DFT results

Crystal & System & Method & Remark & Vacuum level at the polarization's positive face minus that at its negative face [eV] \\
\hline
unsupported (111) nanosheet comprising 5 cationic layers of orthorhombic Pca21-Hf$_{0.5}$Zr$_{0.5}$O$_{2}$ & c-axis polarization, alternating hafnium and zirconium planes, HF uptake of 4 per 45 Å² per side & r2SCAN on r2SCAN+rVV10 geometries & not checked against measurements; some molecules are loosely bound and turn easily; sensitive to the arrangement of H & -2.49 \\
unsupported (101) nanosheet comprising 8 cationic layers of orthorhombic Pca21-ZrO$_{2}$ & [001] polar axis, added O coverage of 1 per 37 Å² on each face, bound as peroxide & LDA on r2SCAN+rVV10 geometries & not checked against measurements; it may have no barrier to the lower form; only metastable & -2.66 \\